Computed values

transition-state theory on r²SCAN+rVV10 predicts that the etch step H2O2(g) → H2O (near the surface, with no covalent bond to it) + O (on the site's own Si and its neighbour Si), with the surface's Si-Si (the named bond) parted (the first reaction of H2O2 near the Si-Si chain bond of (*Si)(*SiH)SiF2; once the site has reacted with 1 HF) on Si(110) surface with each topmost Si atom bonded to one H atom (periodic slab with a lateral area of 1.25 nm²) (remark: this method missed its lab check on barriers; another bond may react more easily) has a log10 of the rate of crossing the barrier in s⁻¹ (from the gas at 1 Torr, per free site, 25 °C) of 2.5, a log10 of the rate of crossing the barrier in s⁻¹ (from the gas at 1 Torr, per free site, 250 °C) of 2.2, a log10 of the rate of crossing the barrier in s⁻¹ (from the gas at 1 Torr, per free site, 600 °C) of 2.2, a log10 of the rate constant of crossing the barrier in s⁻¹ (from the adsorbed state, 25 °C) of 7.5, a log10 of the rate constant of crossing the barrier in s⁻¹ (from the adsorbed state, 250 °C) of 9.2 and a log10 of the rate constant of crossing the barrier in s⁻¹ (from the adsorbed state, 600 °C) of 10.1.
transition-state theory on HSE06-D3(BJ)//r²SCAN+rVV10 with a ωB97M-V cluster correction gives the etch step (*O)2SiF2 + H2O(g) → (*O)SiF2(OH) + *OH (H2O breaking the Si-O back bond) on amorphous SiO2 with 4.1 F per nm² (at the Si that starts bonded to F at 1.56, F at 1.58, O at 1.60 and O at 1.61 Å, whose 1.61 Å bond breaks, 1.45 nm² cell) (remark: r2SCAN+rVV10 missed its lab check on barriers; one patch of a glass that a learned potential made; one site of one small amorphous model; the surface is metastable, as it has a lower form) a log10 of the rate of crossing the barrier in s⁻¹ (from the gas at 1 Torr, per free site, 25 °C) of -12.9, a log10 of the rate of crossing the barrier in s⁻¹ (from the gas at 1 Torr, per free site, 250 °C) of -6.4, a log10 of the rate of crossing the barrier in s⁻¹ (from the gas at 1 Torr, per free site, 600 °C) of -2.8, a log10 of the rate constant of crossing the barrier in s⁻¹ (from the adsorbed state, 25 °C) of -7.5 and a log10 of the rate constant of crossing the barrier in s⁻¹ (from the adsorbed state, 250 °C) of 0.6.